DFT results

r²SCAN predicts that Li6TaBiO8 in Fmm2 has a formation energy referenced to the I$\bar{4}$3m phases of Li$_3$BiO$_4$ and Li$_3$TaO$_4$ of 0.617 meV/atom.
PBEsol predicts that Li$_{12}$Ta$_3$BiO$_{16}$ in No. 160 has a formation energy referenced to the I$\bar{4}$3m phases of Li$_3$BiO$_4$ and Li$_3$TaO$_4$ of 1.746 meV/atom.